First-principles data

Q: What does LAK on r²SCAN geometries give for an In atom (neighbours O at 2.06, 2.13, 2.17, 2.23, 2.24 and 2.34 Å; nearest metal Ga at 2.84 Å; 5.05 Å from the defect) at an O vacancy holding one H (charge 0; as H on metal; the missing O was bonded to 1 In, 1 Ga and 1 Zn; nearest metals Zn at 1.8 Å, In at 2.4 Å, Ga at 2.8 Å, In at 3.2 Å and Zn at 3.4 Å) in amorphous InGaZnO4 with a low mass density of 5.53 g cm⁻³ (remark: a learned potential made the glass; it may ionize in a larger cell; this form is never the stable one in HSE06)?
A: The s-projected atomic spin population (PAW sphere) is 0.003 electrons, the l = 1 projected spin population in the atom's PAW augmentation sphere is 0.000 electrons and the nd↑ − nd↓ in the atom's PAW sphere is 0.000 electrons.